r²SCAN+rVV10 gives UOI (C2/m) an electron mass within layers of 4.5 m_e, an electron density of states mass of 7.9 m_e, an effective density of conduction states at 300 K of 5.6e+20 per cm³, a distance to the next conduction band of its spin of 0.00 eV, a hole mass of 11 m_e and a hole mass within layers of 7.2 m_e.
r²SCAN+rVV10 predicts that C6H8BKN4 (Cmc21) has an electron mass within layers of 2.0 m_e, an electron density of states mass of 2.2 m_e, an effective density of conduction states at 300 K of 8.4e+19 per cm³, a distance to the next conduction band of 0.07 eV, a hole mass of 18 m_e and a hole mass within layers of 18 m_e.
r²SCAN+rVV10 predicts that AgSbS2 (P21/m) has an electron mass within layers of 0.47 m_e, an electron density of states mass of 0.70 m_e, an effective density of conduction states at 300 K of 1.5e+19 per cm³, a distance to the next conduction band of 0.10 eV, a hole mass of 0.75 m_e and a hole mass within layers of 0.79 m_e.
When Ga2Te3 (α, cubic, F-43m) is measured, the hole mass is 0.23 m_e. r²SCAN+rVV10 predicts that Ga2Te3 (P21/c) has an electron mass within layers of 1.1 m_e, an electron density of states mass of 2.1 m_e, an effective density of conduction states at 300 K of 7.4e+19 per cm³, a distance to the next conduction band of 0.00 eV, a hole mass of 0.70 m_e and a hole mass within layers of 0.50 m_e.
r²SCAN+rVV10 predicts that GdO(IO3) (Pca21) has an electron mass within layers of 0.66 m_e, an electron density of states mass of 1.3 m_e, an effective density of conduction states at 300 K of 3.7e+19 per cm³, a distance to the next conduction band of its spin of 0.18 eV, a hole mass of 2.5 m_e and a hole mass within layers of 1.6 m_e.
r²SCAN+U+rVV10 gives MnNBr3 (C2/m) an electron mass within layers of 3.5 m_e, an electron density of states mass of 16 m_e, an effective density of conduction states at 300 K of 1.6e+21 per cm³, a distance to the next conduction band of its spin of 2.59 eV, a hole mass of 4.5 m_e and a hole mass within layers of 3.0 m_e.
r²SCAN+rVV10 predicts that TbDyI6 (C2) has an electron mass within layers of 0.73 m_e, an electron density of states mass of 1.0 m_e, an effective density of conduction states at 300 K of 2.6e+19 per cm³, a distance to the next conduction band of 0.21 eV, a hole mass of 1.3 m_e and a hole mass within layers of 2.4 m_e.
r²SCAN+rVV10 gives beta-ZrI2 an electron mass within layers of 0.71 m_e, an electron density of states mass of 4.5 m_e, an effective density of conduction states at 300 K of 2.4e+20 per cm³, a distance to the next conduction band of 0.00 eV, a hole mass of 0.88 m_e and a hole mass within layers of 0.90 m_e.
r²SCAN+rVV10 predicts that C7H4AgBrO3 (P21/c) has an electron mass within layers of 7.8 m_e, an electron density of states mass of 6.9 m_e, an effective density of conduction states at 300 K of 4.5e+20 per cm³, a distance to the next conduction band of 0.00 eV, a hole mass of 6.4 m_e and a hole mass within layers of 6.3 m_e.
r²SCAN+rVV10 gives C8H12CuN2O8S2 (P21/c) an electron mass within layers of 29 m_e, an electron density of states mass of 13 m_e, an effective density of conduction states at 300 K of 1.1e+21 per cm³, a distance to the next conduction band of its spin of 0.00 eV, a distance to the conduction bottom of the other spin of 1.12 eV and a hole mass of 7.6 m_e.
r²SCAN+rVV10 gives C8H16BaN4O9S2 (P-1) an electron mass within layers of 36 m_e, an electron density of states mass of 11 m_e, an effective density of conduction states at 300 K of 9.3e+20 per cm³, a distance to the next conduction band of 0.07 eV, a hole mass of 7.7 m_e and a hole mass within layers of 9.9 m_e.
r²SCAN+rVV10 predicts that SbOBr (C2/m) has an electron mass within layers of 0.38 m_e, an electron density of states mass of 0.78 m_e, an effective density of conduction states at 300 K of 1.7e+19 per cm³, a distance to the next conduction band of 1.57 eV, a hole mass of 0.68 m_e and a hole mass within layers of 0.51 m_e.
r²SCAN+rVV10 predicts that Ge2SeS (P21/m) has an electron mass within layers of 0.61 m_e, an electron density of states mass of 1.4 m_e, an effective density of conduction states at 300 K of 4.4e+19 per cm³, a distance to the next conduction band of 0.00 eV, a hole mass of 0.91 m_e and a hole mass within layers of 1.7 m_e.
r²SCAN+rVV10 predicts that InTeBr (P21/c) has an electron mass within layers of 0.65 m_e, an electron density of states mass of 1.3 m_e, an effective density of conduction states at 300 K of 3.9e+19 per cm³, a distance to the next conduction band of 0.00 eV, a hole mass of 0.79 m_e and a hole mass within layers of 1.0 m_e.
r²SCAN+rVV10 gives Sn6GeF16 (C2/c) an electron mass within layers of 0.90 m_e, an electron density of states mass of 3.7 m_e, an effective density of conduction states at 300 K of 1.8e+20 per cm³, a distance to the next conduction band of 0.04 eV, a hole mass of 4.3 m_e and a hole mass within layers of 6.2 m_e.
r²SCAN+rVV10 predicts that AgC3O2N4H3 (P-1) has an electron mass within layers of 3.0 m_e, an electron density of states mass of 3.5 m_e, an effective density of conduction states at 300 K of 1.7e+20 per cm³, a distance to the next conduction band of 0.26 eV, a hole mass of 16 m_e and a hole mass within layers of 12 m_e.
r²SCAN+rVV10 predicts that Pb15TiO17 (Pmm2) has an electron mass within layers of 0.63 m_e, an electron density of states mass of 0.62 m_e, an effective density of conduction states at 300 K of 1.2e+19 per cm³, a distance to the next conduction band of 0.02 eV, a hole mass of 2.3 m_e and a hole mass within layers of 3.2 m_e.
r²SCAN+U+rVV10 gives CaMnI4 (C2/m) an electron mass within layers of 0.91 m_e, an electron density of states mass of 3.8 m_e, an effective density of conduction states at 300 K of 1.8e+20 per cm³, a distance to the next conduction band of its spin of 0.20 eV, a hole mass of 1.0 m_e and a hole mass within layers of 0.78 m_e.
r²SCAN+rVV10 gives Sc2BrCl3 (C2/m) an electron mass within layers of 1.7 m_e, an electron density of states mass of 7.7 m_e, an effective density of conduction states at 300 K of 5.4e+20 per cm³, a distance to the next conduction band of its spin of 0.00 eV, a hole mass of 4.4 m_e and a hole mass within layers of 3.9 m_e.
r²SCAN+U+rVV10 gives CdWF6 (C2/m) an electron mass within layers of 14 m_e, an electron density of states mass of 16 m_e, an effective density of conduction states at 300 K of 1.6e+21 per cm³, a distance to the next conduction band of its spin of 0.53 eV, a distance to the conduction bottom of the other spin of 0.31 eV and a hole mass of 11 m_e.
r²SCAN+rVV10 gives Ag2Bi2Al2S3Cl8 (P-62c) an electron mass within layers of 0.59 m_e, an electron density of states mass of 0.56 m_e, an effective density of conduction states at 300 K of 1.1e+19 per cm³, a distance to the next conduction band of 0.06 eV, a hole mass of 0.65 m_e and a hole density of states mass of 2.2 m_e.
r²SCAN+rVV10 gives C10H18O4Pb (P-1) an electron mass within layers of 2.1 m_e, an electron density of states mass of 2.7 m_e, an effective density of conduction states at 300 K of 1.1e+20 per cm³, a distance to the next conduction band of 0.21 eV, a hole mass of 3.3 m_e and a hole mass within layers of 2.2 m_e.
r²SCAN+rVV10 predicts that MgGeI4 (C2/m) has an electron mass within layers of 0.32 m_e, an electron density of states mass of 0.63 m_e, an effective density of conduction states at 300 K of 1.3e+19 per cm³, a distance to the next conduction band of 0.43 eV, a hole mass of 0.95 m_e and a hole mass within layers of 0.85 m_e.
r²SCAN+rVV10 gives NpTe2Br2 (C2/m) an electron mass within layers of 2.0 m_e, an electron density of states mass of 2.3 m_e, an effective density of conduction states at 300 K of 8.7e+19 per cm³, a distance to the next conduction band of its spin of 0.59 eV, a hole mass of 2.7 m_e and a hole mass within layers of 4.2 m_e.
r²SCAN+rVV10 gives TlCu2SnBr8 (P-1) an electron mass within layers of 4.8 m_e, an electron density of states mass of 5.0 m_e, an effective density of conduction states at 300 K of 2.8e+20 per cm³, a distance to the next conduction band of its spin of 0.91 eV, a hole mass of 6.6 m_e and a hole mass within layers of 6.3 m_e.
r²SCAN+rVV10 predicts that Sb3O2F5 (P2/c) has an electron mass within layers of 1.9 m_e, an electron density of states mass of 1.9 m_e, an effective density of conduction states at 300 K of 6.7e+19 per cm³, a distance to the next conduction band of 0.32 eV, a hole mass of 11 m_e and a hole mass within layers of 15 m_e.
r²SCAN+rVV10 gives C2H5BrN6PbS (P21/c) an electron mass within layers of 2.5 m_e, an electron density of states mass of 4.1 m_e, an effective density of conduction states at 300 K of 2.1e+20 per cm³, a distance to the next conduction band of 0.00 eV, a hole mass of 5.7 m_e and a hole mass within layers of 4.3 m_e.
r²SCAN+rVV10 gives CdTeAt (C2/m) an electron mass within layers of 0.27 m_e, an electron density of states mass of 0.37 m_e, an effective density of conduction states at 300 K of 5.6e+18 per cm³, a distance to the next conduction band of 1.20 eV, a hole mass of 0.58 m_e and a hole mass within layers of 0.44 m_e.
r²SCAN+rVV10 gives MnIrO6 (C2) an electron mass within layers of 1.9 m_e, an electron density of states mass of 7.6 m_e, an effective density of conduction states at 300 K of 5.3e+20 per cm³, a distance to the next conduction band of its spin of 0.02 eV, a hole mass of 4.8 m_e and a hole mass within layers of 3.9 m_e.
r²SCAN+U+rVV10 predicts that CrVO2Cl2 (Pmm2) has an electron mass within layers of 3.6 m_e, an electron density of states mass of 5.8 m_e, an effective density of conduction states at 300 K of 3.5e+20 per cm³, a distance to the next conduction band of its spin of 0.68 eV, a distance to the conduction bottom of the other spin of 0.04 eV and a hole mass of 5.9 m_e.
r²SCAN+U+rVV10 gives MnV5Cl12 (C2/m) an electron mass within layers of 3.6 m_e, an electron density of states mass of 8.4 m_e, an effective density of conduction states at 300 K of 6.2e+20 per cm³, a distance to the next conduction band of its spin of 0.00 eV, a hole mass of 5.1 m_e and a hole mass within layers of 3.5 m_e.
r²SCAN+rVV10 gives LuTeBr (Pmmn) an electron mass within layers of 0.72 m_e, an electron density of states mass of 1.5 m_e, an effective density of conduction states at 300 K of 4.6e+19 per cm³, a distance to the next conduction band of 0.00 eV, a hole mass of 0.45 m_e and a hole mass within layers of 0.31 m_e.